Simulation summary

[r²SCAN] PdNiSi2 in Pmn21, neutral Ni vacancy, 32-atom cell, from the pure elements (remark: doubtful: it includes the strain energy of another functional's geometry): formation energy = 2.0 eV
[PET-OMAD-S (machine-learned potential)] Ti2Ag in I4/mmm, tetragonal, point defect Va_Ti[0], Ag-rich limit, 27-atom supercell: formation energy = 2.3 eV
[MACE-MPA-0+D3(BJ) (machine-learned potential)] In4GaAs5 in R3m, rhombohedral, point defect Va_As[0] (site 1 of 5), 30-atom supercell, elemental reference states: formation energy = 1.7 eV
[GGA-PBEsol] Ni3RuSi8 in Pm-3m, neutral Si vacancy, 24-atom cell, from the pure elements: formation energy = 2.0 eV
[GGA-PBEsol] 2H-carborundum, point defect Va_Si[0], C-rich limit, 48-atom supercell: formation energy = 7.7 eV
[WC] Ge2Si5C in I-4, tetragonal, point defect Li_i[0], 32-atom supercell, elemental reference states (remark: doubtful: it includes the strain energy of another functional's geometry): formation energy = 0.4 eV
[PET-OMat-S (machine-learned potential)] MoReSn2S8 in Pmm2, orthorhombic, point defect S_i[0], 24-atom supercell, elemental reference states (remark: doubtful: it includes the strain energy of another functional's geometry): formation energy = 0.8 eV
[PBE+D3(BJ)] laitakarite (Bi4Se3) in R-3m, neutral Se vacancy (6-fold site), under +0.8% of biaxial strain in the (0001) plane, 28-atom cell, Bi-rich: formation energy = 1.5 eV